Calculated properties

QSGW predicts that rhombohedral AlScLa2O6 (No. 148) has a calculated E_gap of 7.26 eV. SCAN+rVV10 gives tetragonal Al5Pt2Nb (No. 139) an E_f of -0.80 eV/atom. HSE06+D3 gives monoclinic C14H10Br2 (No. 14) a calculated direct gap Eg,dir of 4.598 eV and a directionally averaged hole effective mass (harmonic mean) of 4.902 m0. MACE-MPA-0 (machine-learned potential) gives monoclinic ordered Cd2Mn3Te0.5S1.5Se3 (No. 6) a Hill-averaged shear modulus GH of 13.81 GPa, an isotropic Young's modulus in the Voigt–Reuss–Hill (VRH) scheme of 37.40 GPa, a ν_VRH of 0.354, an aggregate compressional wave velocity VP of 3.688 km s⁻¹, a transverse sound velocity vt of the polycrystalline aggregate of 1.754 km s⁻¹ and an elastic-constant Debye temperature TD of 195.1 K. r²SCAN predicts that orthorhombic Co2Ir3 (No. 65) (remark: doubtful) has a compression modulus of 297 GPa. GGA-PBEsol predicts that monoclinic Y5Ge2O12 (No. 12) (-3.6% uniaxial strain along [100]) has an average volume per atom of 12.4 Å³/atom. QSGW gives rhombohedral HfAl2BaO6 (No. 155) a calculated direct gap Eg,dir of 5.607 eV. GGA-PBEsol predicts that hexagonal zinc sulphide (ZnS) (No. 186) (+2.4% uniaxial strain along [11-20], other dimensions held) has an E_strain of 3.934 meV/atom and a uniaxial stress (tension positive) of 2.995 GPa. PET-OMat-S (machine-learned potential) gives rhombohedral strontium nitride chloride (Sr2NCl) (No. 166) a lowest zone-center optical phonon frequency (negative if imaginary) of 101.3 cm⁻¹. MACE-MPA-0 (machine-learned potential) gives trigonal CuBaTeO6 (No. 162) an average volume per atom of 16.1 Å³/atom. rVV10 predicts that monoclinic C2H4P4 (No. 9) (at 3 GPa) has an average volume per atom of 13.5 Å³/atom. GGA-PBEsol gives tetragonal CuMgBa (No. 129) (+2% biaxial strain in the (001) plane, other dimensions held) (remark: doubtful) an E_strain of 3.171 meV/atom. LDA gives cubic lithium nitride (Li3N) (No. 221) a calculated E_gap of 0.93 eV. In experiments on Li3N (P6/mmm), the band gap is 2.2 eV (300 K). HSE predicts that La2TaN3O (Immm) has a compression modulus of 195 GPa. SevenNet-0 (machine-learned potential) predicts that Mg4Zr4CuPd7 (Cm) has a lowest zone-center optical phonon frequency (negative if imaginary) of 52.98 cm⁻¹. GW (G0W0@r²SCAN) predicts that SnSi4O9 (C2) (at 6 GPa) has a calculated E_gap of 5.31 eV. HSE gives chalcopyrite copper aluminum disulfide (+4.5% shear strain between [100] and [001]) an average nearest-neighbour interatomic distance of 2.271 angstrom, a shortest bond length from S to its first coordination sphere of 2.248 angstrom and a d_max from S to its first coordination shell of 2.333 angstrom. r²SCAN predicts that monoclinic Ni7CoSi2Ge2 (No. 6) (-1% biaxial strain in the (010) plane) has a cell length a of 5.015 angstrom, a b-axis lattice constant of 3.736 angstrom, a length of lattice vector c of 7.031 angstrom, a density of 8.461 g/cc, an average nearest-neighbour interatomic distance of 2.314 angstrom and a shortest bond length from Ge to its first coordination sphere of 2.312 angstrom. HSE predicts that tetragonal cesium tin bromide has a strong-absorption onset (α = 10 μm⁻¹) of 2.538 eV, an optical reflectivity at a wavelength of 589 nm of 16.78 %, an index of refraction n for 589 nm light of 2.347, an absorption index k at 589 nm of 0.281, an index of refraction n for 193 nm light of 1.569 and an absorption index k at 193 nm of 0.682. HSE predicts that tetragonal ZnSc2GdN (No. 123) (at 7.5 GPa) has a near-Fermi-level density of states (DOS, window half-width ≈ 0.2 eV) of 0.435 states/eV per atom, a spin polarisation of the electronic states near the Fermi level of -30.51 % and a highest spin magnetic moment among all atomic sites of 7.023 μB. r²SCAN gives orthorhombic VZrHf2N4 (No. 47) (at 3 GPa) an average volume per atom of 11.1 Å³/atom. SCAN+rVV10 gives tetragonal Hf2Sr3S7 (No. 139) (on the lattice of Ba3Hf2S7) a calculated direct gap Eg,dir of 1.425 eV. WC predicts that Na2NbVS4 (P-6m2) (remark: doubtful: it includes the strain energy of another functional's geometry) has an E_f of -1.22 eV/atom. EAM (force field) gives tetragonal Cu2Pt9Fe (No. 123) a compression modulus of 267 GPa.